DFT results

With r2SCAN+rVV10 with HSE06 band edges, we obtain for the Rh$_2$O$_3$(100) [Pbcn]/Ga$_2$O$_3$(01$\bar{1}$2) [R$\bar{3}$c] interface a ΔE$_v$ (Rh$_2$O$_3$ relative to Ga$_2$O$_3$) of 1.64 eV and a ΔE$_c$ (Rh$_2$O$_3$ relative to Ga$_2$O$_3$) of -0.433 eV.
With r2SCAN+rVV10 with HSE06 band edges, we obtain for P-3m1 ZrS2(0001) on P63mc ZnO(0001)A a ΔE$_v$ (ZrS$_2$ relative to ZnO) of 1.10 eV and a ΔE$_c$ (ZrS$_2$ relative to ZnO) of 0.247 eV.
With the RPA on two polymorphs (on r2SCAN's orbitals), we obtain for TaZr$_3$C$_4$ (Pm$\bar{3}$m, No. 221) a random-phase approximation (RPA) energy referenced to the alternative crystal structure of 37 meV atom⁻¹.
Calculations on Ni$_3$B(011) [Pnma] on a ZrO$_2$(100) [Pca2$_1$] substrate with r2SCAN+rVV10 yield a minimum interfacial distance of 1.90 Å and an interface dipole of 0.248 eV.
Calculations on SiC(110) [F$\bar{4}$3m] on an YScO$_3$(100) [Pnma] substrate with r2SCAN+rVV10 yield a work per unit area to separate the interface into two free surfaces of 2.97 J m-2, a minimum interfacial distance of 1.69 Å and an interface dipole of 2.54 eV.
With r2SCAN+rVV10, we obtain for P63/mmc Zr(10-11) on C2/m Ga4GeO8(001) a minimum interfacial distance of 2.17 Å and an interface dipole of -1.13 eV.
Calculations on the 4H-SiC–a-B$_2$O$_3$ interface with dielectric-dependent PBE0 (remark: a learned potential made the glass) yield a theoretical E$_g$,ins of 10.4 eV.
With r2SCAN+rVV10, we obtain for Ca$_3$PN(110) [Pm$\bar{3}$m] on a SrTiO$_3$(110) [Pm$\bar{3}$m] substrate, fit 3 a work per unit area to separate the interface into two free surfaces of 0.956 J m-2, a minimum interfacial distance of 2.18 Å and an interface dipole of -1.96 eV.